Compound & Space group & Case & Theory & Result \\
\hline
ordered KCd0.5Zn0.5Sb & Pmma, No. 51 & - & r2SCAN+rVV10 & cell volume per atom 32.1 A^3/atom \\
NaK2BP2 & Immm, No. 71 & - & r2SCAN+rVV10 & enthalpy of formation -0.48 eV per atom \\
NaAlS2O8 & P1, No. 1 & treated as non-magnetic & DFT-r2SCAN & enthalpy of formation -1.99 eV per atom \\
CaSr6H12Br2 & P-6, No. 174 & - & DFT-r2SCAN & maximum electromechanical coupling coefficient k_t² 0.3 %; largest d33 over all crystal orientations 2.6 pC/N; maximum longitudinal piezoelectric stress coefficient 0.13 C/m²; highest e31,f of a substrate-clamped film 0.17 C/m²; largest g33 over all crystal orientations 28.6 mV m/N; maximum piezoelectric energy-harvesting FOM (e31,f)²/(ε_0ε_r) 0.3 GPa \\
H2Si2O & Pmmn, No. 59 & - & r2SCAN+rVV10 & net magnetic moment μ 0.00 μ_B/atom \\
Ti-Rh-Be compound TiRhBe2 & Fm-3m, No. 225 & - & DFT-r2SCAN & net magnetic moment μ 0.00 μ_B/atom \\
Y-Au-Pb compound Y2Au2Pb & P42/mnm, No. 136 & - & DFT-r2SCAN & enthalpy of formation -0.87 eV per atom \\
Y-Rh-Zn compound YRh2Zn3 & P6/mmm, No. 191 & - & r2SCAN+rVV10, from the Fermi surface & ⟨ωp⟩ 4.90 eV \\
rhombohedral SbI3 & R-3, No. 148 & - & r2SCAN+rVV10 & conduction-band density of states effective mass 3.84 m0; m*e along the lightest axis 0.89 m0; effective electron mass mn* in the direction of largest mass 1.31 m0; energy separation to the next conduction band at the CBM 0.18 eV; density of states effective mass of holes mdh 5.55 m0; minimum eigenvalue of the hole effective-mass tensor 1.97 m0 \\
Cd2GeSe4 & I-4, No. 82 & - & r2SCAN+rVV10 & net magnetic moment μ 0.00 μ_B/atom \\
CaSiN2 & Pna21, No. 33 & gap: G0W0 & the Bethe-Salpeter equation (on r2SCAN's bands) & Eb^BSE (lowest singlet exciton) 0.601 eV; energy separation from S1 to the first bright excitonic state 203 meV; energy of the first non-dark singlet exciton relative to the lowest singlet 0.000 meV; total oscillator strength f_tot of the first bright exciton 0.30 per nm³; polarization-maximized oscillator strength of the lowest bright excitonic transition 0.9 per nm³; E(S1) − E(T1) 67.1 meV \\
Tl3BaInI6 & I4mm & - & r2SCAN+rVV10 & mass density 6.19 g cm⁻³; formation energy ΔEcp relative to the most competing phases 36 meV atom⁻¹; cohesion energy 2.90 eV per atom \\